## V$_4$MoIr$_5$ (P4/mmm, #123), (1 0 1) surface, 10.8 Å film
r²SCAN results
remark: doubtful: the cells may differ in a second way, such as a distortion that only some of them made, so their differences needn't come from the stated change
γ$_{surf}$: 2.9 J m⁻²

## Au$_2$BrI (P4$_2$cm, #101), freestanding sheet, 2 layers
rVV10 results
conduction-band effective mass: 1.16 m₀

## RbNaPb$_2$As$_2$ (P3m1, #156), (11-20) surface, 4.3 Å film
AM05 results
remark: doubtful: it includes the strain energy of another functional's geometry
γ$_{surf}$: 0.3 J m⁻²

## Si$_8$C$_5$Ge$_3$ (Cm, #8)
r²SCAN results
density of electronic states g(E) within roughly 0.4 eV on either side of the Fermi level: 0.109 states/eV per atom

## SiBiTe$_3$, lead substitutional on bismuth ($\mathrm{Pb_{Bi}}$) in a sheet, 1 in 6
PBEsol results
remark: doubtful
E$_{vac}$ − E$_F$: 5.2 eV

## TaO (Pm-3m, #221)
r²SCAN results
unit-cell parameter a: 4.209 Å
crystal density: 13.16 g/cm³
mean nearest-neighbour distance: 2.104 Å
shortest interatomic contact: 2.104 Å

## Sc$_3$BiS$_6$ (P2$_1$/m, #11), (0 1 0) surface, 5.6 Å film
HSE06 results
E$_{vac}$ − E$_{VBM}$: 6.8 eV

## CsCuBr$_3$ (I4/mmm, #139), (1 0 0) surface, 14.6 Å film
TM results
conduction band minimum below the vacuum level: 5.6 eV

## Y$_5$IrRhO$_{12}$ (C2, #5)
r²SCAN results
net spin moment: 0.2 μB per atom

## Ge7Si7C2 (P1), B substituting for C (next to 4 Si), 1 in 4
r²SCAN results
energy of substitution: -1.1 eV

## MgRh2Ni (I-4m2), neutral Mg-on-Rh antisite (site 1 of 2), 32-atom cell
PBEsol results
density of electronic states g(E) within roughly 0.4 eV on either side of the Fermi level: 0.988 states/eV per atom

## HgZn4S3Se2 (Imm2), (100) surface, 7.9 Å film
r²SCAN results
conduction band minimum below the vacuum level: 4.1 eV

## RuPb3O6 (Cmc21), neutral O vacancy (site 1 of 4), 40-atom cell
r2SCANh results
theoretical largest energy gap near the Fermi level: 1.629 eV
theoretical gap between the highest occupied and lowest unoccupied levels: 1.629 eV
M$_{tot}$ per cell: 8 Bohr magnetons
largest atomic spin magnetic moment: 1.073 Bohr magnetons

## Ba4SbTe2Cl (I4/mmm)
HSE06 results
mean atomic volume: 42 Å^3/atom

## Y$_5$Sn$_3$ (I4/mcm, #140), (1 0 1) surface, 5.4 Å film
r²SCAN results
E$_{vac}$ − E$_F$: 3.4 eV

## CaAuInGa (Cmc2$_1$, #36), (0 1 0) surface, 5.3 Å film
LDA results
E$_{vac}$ − E$_F$: 3.0 eV